compound  space group  system  functional  remark  isotropic component of the ¹⁷⁷Hf hyperfine tensor [MHz]  ¹⁷⁷Hf anisotropic hyperfine parameter b (A∥ = a + 2b) [MHz]
monoclinic hafnia  P2₁/c, monoclinic  nearest-neighbor Zr(Hf)–Ti(Hf) pair, charge -1, spin 1/2, about C1 symmetry, nucleus: Hf with 7 O at 2.07 to 2.26 Å, 3.41 Å from the atom with the most spin  DD-PBE0 on HSE06 geometries  hardly checked against measurements for such a metal; the isotropic part lacks core polarization  5.17  -0.14